Computed values

Calculations on the reaction O-H* + Ru(acac)3 → O-Ru(acac)2* + Hacac (Ru(acac)3 = tris(acetylacetonato)ruthenium) on β-phase Si3N4(0001) covered by 6.0 OH and 6.0 NH per nm² (surface cell area 1.50 nm², p = 10 Pa) with transition-state theory on rev-vdW-DF2//r2SCAN+rVV10 (remark: this method missed its lab check on sticking probabilities; a lower, reacted state exists; the saddle covers only part of the step; the slab has a lower form) yield a log10(r_net / s⁻¹) per site at 150 °C, competing reactions neglected of -8.7, a log10(r_net / s⁻¹) per site at 250 °C, competing reactions neglected of -7.8, a log10(r_net / s⁻¹) per site at 350 °C, competing reactions neglected of -7.2 and a log10(r_net / s⁻¹) per site at 450 °C, competing reactions neglected of -6.7.
Calculations on the reaction O-[C2H6ClSi]* + MoCl5 → O-MoCl4* + [C2H6ClSi]Cl at a full inhibitor layer of dichlorodimethylsilane (bound by SiMe2Cl2 + H* → SiC2H6Cl* + HCl; 3.6 per nm²) on amorphous Al2O3 with 7.2 OH per nm² (1.11 nm² cell, gas at 10 Pa) with transition-state theory on optB88-vdW//r2SCAN+rVV10 (remark: not checked against measurements; from a constrained structure, not a true saddle; one patch of a glass that a learned potential made; the final products' energy is unknown; the slab has a lower form; with estimated vibrations) yield a log10(r_net / s⁻¹) per site at 250 °C, competing reactions neglected of -29.3, a log10(r_net / s⁻¹) per site at 400 °C, competing reactions neglected of -23.3 and a log10(r_net / s⁻¹) per site at 550 °C, competing reactions neglected of -19.5.
With transition-state theory on optB88-vdW//r2SCAN+rVV10, we obtain for the reaction HfCp2Cl2 → Hf(C5H5)2Cl* + Cl* (HfCp2Cl2 = dichlorobis(cyclopentadienyl)hafnium) at a full inhibitor layer of butanethiol (bound by BuSH → C4H9S* + ½ H2; 5.7 per nm²), less one molecule per cell, on bare Ru(0001) (1.57 nm² cell, gas at 10 Pa) (remark: not checked against measurements; a product has no bond to the surface, and might desorb; its electronic state is in doubt; the product can fall back, so it assumes a further step that takes 1 s; with estimated vibrations) a log10(r_net / s⁻¹) per site at 150 °C, competing reactions neglected of -21.1, a log10(r_net / s⁻¹) per site at 250 °C, competing reactions neglected of -17.6 and a log10(r_net / s⁻¹) per site at 350 °C, competing reactions neglected of -16.5.
Calculations on the reaction O-H* + Al(iBu)3 → O-Al(iBu)2* + isobutane (Al(iBu)3 = triisobutylaluminium) on amorphous SiO2 with 4.1 OH per nm² (1.45 nm² cell, gas at 10 Pa) with transition-state theory on HSE06-D3(BJ)//r2SCAN+rVV10 (remark: r2SCAN+rVV10 missed its lab check on sticking probabilities; one patch of a glass that a learned potential made; the adsorbed and transition states count from slightly different forms of the surface; the reference surface relaxed to a lower form; the slab has a lower form) yield a log10(r_net / s⁻¹) per site at 150 °C, competing reactions neglected of 4.3, a log10(r_net / s⁻¹) per site at 250 °C, competing reactions neglected of 4.2, a log10(r_net / s⁻¹) per site at 350 °C, competing reactions neglected of 4.2 and a log10(r_net / s⁻¹) per site at 450 °C, competing reactions neglected of 3.9.
Calculations on the reaction Mo(CO)6 → Mo(CO)5* + CO* at a full inhibitor layer of trimethoxy(propyl)silane (bound by Si(nPr)(OMe)3 → SiC5H13O2* + CH2O* + ½ H2; 2.0 per nm²), less one molecule per cell, on bare W(110) (1.48 nm² cell, gas at 10 Pa) with transition-state theory on optB88-vdW//r2SCAN+rVV10 (remark: not checked against measurements; from a constrained structure, not a true saddle; the reference layer relaxed to a lower form; with estimated vibrations) yield a log10(r_net / s⁻¹) per site at 150 °C, competing reactions neglected of 4.2, a log10(r_net / s⁻¹) per site at 250 °C, competing reactions neglected of 4.2 and a log10(r_net / s⁻¹) per site at 350 °C, competing reactions neglected of 4.1.